Simulation summary

Mn11Pb8 (Pnma, orthorhombic), (001) face
functional: RPBE
adsorption energy of S by RPBE: -1.93 eV